Computed values

Calculations on gaseous MoO2(NMe2)2⁺ (doublet, cation of: bis(dimethylamido)dioxomolybdenum) with ωB97X-D3(BJ) yield a O-Mo-O angle of 115 degrees.